{"compound": "TiMoCN", "space_group": "R3m", "method": "DFT (r2SCAN)", "formation energy from the elements [eV atom⁻¹]": -0.88}
{"compound": "CuCo", "space_group": "P-6m2", "method": "DFT (LDA)", "net magnetic moment μ [μB/atom]": 0.79}
{"compound": "PtNi", "space_group": "Pm-3m", "method": "EAM (force field)", "cell volume per atom [Å^3/atom]": 12.3}
{"compound": "novgorodovaite (CaCH₂O₃Cl)", "system": "biaxial ε∥ = -1%, (001) plane", "method": "GLLB-SC", "theoretical minimum direct band gap [eV]": 5.940}
{"compound": "ordered InGa₀.₅Al₀.₅S₃", "space_group": "R3", "method": "r2SCAN+rVV10", "theoretical minimum direct band gap [eV]": 1.799}
{"compound": "ordered GaP₀.₇₅As₀.₂₅", "space_group": "Cm", "method": "PET-OMAD-S (machine-learned potential)", "cell volume per atom [Å^3/atom]": 20.7}
{"compound": "WGeSn", "space_group": "C2/m", "method": "MACE-MPA-0 (machine-learned potential)", "formation energy from the elements [eV atom⁻¹]": 0.27}
{"compound": "PbSnNCl", "space_group": "R3m", "method": "PBE+D3(BJ)", "theoretical energy gap [eV]": 0.00}
{"compound": "low clinoenstatite magnesium metasilicate", "measured": "MgSiO3 (enstatite, Pbca): band gap = 8.8 eV (300 K, normal-incidence specular reflectance)", "method": "DFT (LDA)", "theoretical minimum direct band gap [eV]": 4.496}
{"compound": "CuGaO₂ (copper gallium oxide)", "space_group": "Cmc2₁", "system": "biaxial ε∥ = +4.5%, (010) plane", "method": "rev-vdW-DF2", "N(E) within ~0.2 eV of EF [states/eV per atom]": 0.365, "E_strain [meV/atom]": 5.857, "average of the two in-plane principal stresses (tension taken as positive) [GPa]": 0.626}
{"compound": "ordered AlIn₀.₅Ga₀.₅S₃", "space_group": "R3", "method": "MACE-MPA-0 (machine-learned potential)", "remark": "without LO-TO splitting", "ω_max(Γ) [cm^-1]": 340}
{"compound": "Sr3HfTi2O9", "space_group": "Cmmm", "method": "DFT-PBEsol", "formation energy from the elements [eV atom⁻¹]": -3.34}